We ran r²SCAN+U on BiIn<sub>11</sub>W<sub>12</sub>O<sub>48</sub> (Cmmm) (remark: the magnetic order is undecided) and found that its total magnetic moment per atom is 0.17 μB/atom.
We ran r²SCAN+rVV10 on the (012) surface of RbCdCl3 (Pnma) and found that its surface formation energy is 0.35 J/m2.